First-principles data

- Cu2CdSnSSe3 (space group Cm), As substituting for Se (site 2 of 2), 1 in 12: PBEsol substitution energy 1.06 eV